SnGeSe4 [C2], -1% uniaxial strain along [100]
functional: PBEsol+SOC
calculated minimum direct band gap: 1.411 eV

Mg2Sc2Ir4B [I4/mmm]
functional: PET-OMat-S (machine-learned potential)
elastic stiffness coefficient c44: 35.25 GPa
Poisson's ratio (Voigt–Reuss–Hill average): 0.324
longitudinal sound speed in the polycrystalline material: 4.546 km s⁻¹
polycrystalline shear wave velocity: 2.319 km s⁻¹
Debye temperature (elastic): 310.8 K

Be₃ZnS₃Se [R3m]
functional: LDA
mh* (harmonic average over directions): 0.420 m_e

BaSe₃ [P4̄2₁m], +3.6% strain along [100], no Poisson relaxation
functional: PBEsol
E_strain: 5.842 meV atom⁻¹
σ (uniaxial, tension positive): 1.854 GPa

Ti₃VC₂N₂ [R3̄m]
functional: PBEsol
D(E) averaged from about 0.2 eV below to about 0.2 eV above EF: 0.392 states/eV per atom
Voigt–Reuss–Hill shear modulus: 204.0 GPa
VRH Young's modulus: 496.9 GPa
elastic stiffness coefficient c11: 556.8 GPa
elastic stiffness coefficient c12: 153.8 GPa
elastic stiffness coefficient c13: 172.0 GPa

Sn₃PbO₆ [R3]
functional: HLE17
electron effective mass m*: 3.36 m_e

AgScS₂ [I4̄2d]
functional: HSE06
formation enthalpy: -1.3 eV/atom

C11b Cr2Al [I4/mmm]
functional: RPA@r2SCAN
remark: doubtful: it includes the strain energy of another functional's geometry
formation enthalpy: -0.1 eV/atom
expt.: formation enthalpy = -32.7 kJ/mol (C11)

Ti₂AgAl₃ [Cmmm], +1.5% biaxial strain in (010), no Poisson relaxation
functional: TM
D(E) averaged from about 0.2 eV below to about 0.2 eV above EF: 0.503 states/eV per atom
E_strain: 5.062 meV atom⁻¹
average in-plane stress (σxx + σyy)/2 (tensile > 0): 3.858 GPa

AuNi₂Si [I4/mcm]
functional: PBEsol
phonon-limited in-plane resistivity ρab at room temperature: 23.05 micro-ohm cm
phonon-induced electrical resistivity in the c direction at room temperature: 14.97 micro-ohm cm
electron-phonon mass enhancement parameter λ: 0.317
electron mean free path (EMFP) at room temperature: 5.875 nm

BeZnTe₂ [P3m1]
functional: r2SCAN
formation enthalpy: -0.5 eV/atom

V₂IrC [R3̄m]
functional: r2SCAN+SOC
D(E) averaged from about 0.2 eV below to about 0.2 eV above EF: 0.678 states/eV per atom
average electron speed at the Fermi level: 3.462 10⁵ m/s

LaZn₄Si₃ [P4/mmm]
functional: AM05
calculated E_gap: 0.0 eV

Sr₂SiF₈ [C2/m]
functional: SevenNet-0 (machine-learned potential)
volume per atom: 15 Å³/atom

MnRh₂Al₃ [P4/mmm], -0.75% isotropic strain within the (001) plane
functional: HSE06
remark: without LO-TO splitting
ω_max(Γ): 397 cm-1

Bi₃SbS₄Te₂ [Cm]
functional: HSE06+D3(BJ)
formation enthalpy: -0.4 eV/atom

Na₂LiSbS₄ [P4̄2m]
functional: r2SCAN+rVV10
formation enthalpy: -0.9 eV/atom

SrCa₂Zn₃ [P4/mmm]
functional: PET-OMAD-S (machine-learned potential)
elastic stiffness coefficient c44: 28.00 GPa
Poisson's ratio (Voigt–Reuss–Hill average): 0.224
longitudinal sound speed in the polycrystalline material: 4.017 km s⁻¹
polycrystalline shear wave velocity: 2.397 km s⁻¹
Debye temperature (elastic): 270.4 K

MgZrRh [P4/nmm]
functional: vdW-DF3-opt1
volume per atom: 18 Å³/atom

IrIn₂ [C2/m]
functional: MACE-MPA-0 (machine-learned potential)
Voigt–Reuss–Hill shear modulus: 28.91 GPa
VRH Young's modulus: 78.40 GPa
Poisson's ratio (Voigt–Reuss–Hill average): 0.356
longitudinal sound speed in the polycrystalline material: 3.390 km s⁻¹
polycrystalline shear wave velocity: 1.604 km s⁻¹
Debye temperature (elastic): 195.4 K

BaMg₄GeSi₂ [P4/mmm]
functional: HSE06
formation enthalpy: -0.4 eV/atom

YCuMnGe₂ [I4̄m2], uniaxial [110] strain of +0.75%
functional: HSE06
softest optical mode frequency at q = 0 (negative if unstable): 88.64 cm-1

RbNaLiH3 [Imm2]
functional: HSE06
calculated E_gap: 3.7 eV

ScGa₂N₃ [Imm2]
functional: PBEsol
Debye temperature (elastic): 508.1 K

WCu [P4/mmm], on the lattice of WIr
functional: r2SCAN
basal-plane ρλ: 7.410 10⁻¹⁶ Ω m²
product of resistivity and electron mean free path along the c direction: 11.40 10⁻¹⁶ Ω m²

Mg₃YPd₄ [P4/mmm]
functional: r2SCAN
formation enthalpy: -0.8 eV/atom

Nb₃Ru₆InGa₂ [Immm]
functional: LDA
D(E) averaged from about 0.4 eV below to about 0.4 eV above EF: 0.183 states/eV per atom

CaZrIr₂ [P4/mmm], -3% isotropic strain within the (001) plane
functional: MACE-MPA-0 (machine-learned potential)
volume per atom: 19 Å³/atom

NbSi₂C₃ [P3m1]
functional: EV93
D(E) averaged from about 0.2 eV below to about 0.2 eV above EF: 0.477 states/eV per atom
ħω_p (directional average): 2.755 eV
free-carrier plasma energy in the ab plane: 2.864 eV
bare c-axis plasma frequency ωp,c: 2.523 eV
ρ × λ (directional average): 16.09 10⁻¹⁶ Ω m²
basal-plane ρλ: 15.40 10⁻¹⁶ Ω m²

AgCuAl [Cc]
functional: PET-OMat-S (machine-learned potential)
softest optical mode frequency at q = 0 (negative if unstable): 79.02 cm-1

Sc₂HfC₂ [Immm]
functional: HSE06
D(E) averaged from about 0.2 eV below to about 0.2 eV above EF: 0.188 states/eV per atom
Voigt–Reuss–Hill shear modulus: 112.2 GPa
VRH Young's modulus: 266.9 GPa
Poisson's ratio (Voigt–Reuss–Hill average): 0.189
longitudinal sound speed in the polycrystalline material: 6.792 km s⁻¹
polycrystalline shear wave velocity: 4.205 km s⁻¹

Ta₃In [P4/mmm], +1.2% isotropic strain within the (100) plane
functional: HISS+SOC
remark: without LO-TO splitting
ω_max(Γ): 189 cm-1